First-principles data

| Compound | System | Method | Length of the new Cl-Zr bond in the product [Å] |
|---|---|---|---|
| β-ZrF4(100) | ligand transfer F* + SiCl4 → Cl* + SiFCl3, which hands Cl to a top Zr atom (originally bonded to 6 F; already with 1 Cl in place of as many F), 1.54 nm² cell | r²SCAN+rVV10 | 2.63 |